Computed values

Mg3Mn3S8V2 in P-3m1 | r2SCAN | density 3.61 g/cm³ | cohesive energy 4.31 eV/atom
Be2Gd2O5 in C2/c | PBE | density 7.08 g/cm³ | energy above competing phases 78 meV/atom | cohesive energy 6.44 eV/atom
half-Heusler NbRuSb | r2SCAN | density 8.96 g/cm³ | cohesive energy 5.62 eV/atom
Cs2CuF6Fe in Fm-3m | r2SCAN+U | density 5.25 g/cm³ | energy above competing phases 85 meV/atom
C4Cl7N3 in P3 | r2SCAN+D4 | density 1.42 g/cm³ | energy above competing phases 100 meV/atom
Al8Fe5 in I4/mmm | r2SCAN | density 4.56 g/cm³ | cohesive energy 4.17 eV/atom | states at Fermi level 0.317 per eV per atom
Rb2HgO2 in I4/mmm | r2SCAN+rVV10 | density 5.67 g/cm³ | energy above competing phases -237 meV/atom | cohesive energy 2.81 eV/atom
Fe7Re4Ti2 in R-3m | LDA | density 13.26 g/cm³ | states at Fermi level 1.09 per eV per atom
Pd6AlGe2 in P-62m | PBE | density 9.75 g/cm³ | cohesive energy 4.29 eV/atom | states at Fermi level 0.35 per eV per atom
MnVF5 in C2/c | PBE | density 3.50 g/cm³ | energy above competing phases 24 meV/atom | cohesive energy 4.77 eV/atom
Al3LaNi2 in Cmcm | r2SCAN | density 5.35 g/cm³ | energy above competing phases 127 meV/atom | cohesive energy 4.53 eV/atom | states at Fermi level 0.45 per eV per atom
Cd3Mn2O5 in R-3m | r2SCAN+U | density 7.17 g/cm³ | energy above competing phases 14 meV/atom | states at Fermi level 0.02 per eV per atom